Simulation summary

Calculations on monoclinic Fe₃PtAs₄ (space group Pm) with r²SCAN yield a resistivity times mean free path along worst axis of 31.5 ×10⁻¹⁶ Ω m² and a spin polarisation of current of 29 %.
With r²SCAN, we obtain for orthorhombic La₅PtAg₂ (space group Pbam) a resistivity times mean free path along worst axis of 44.5 ×10⁻¹⁶ Ω m².
With r²SCAN, we obtain for orthorhombic ZrRhB₄ (space group Pbam) a resistivity times mean free path along worst axis of 30.5 ×10⁻¹⁶ Ω m².
With r²SCAN, we obtain for orthorhombic Mg₃NiIr₂ (space group Cmmm) a resistivity times mean free path along worst axis of 15.4 ×10⁻¹⁶ Ω m².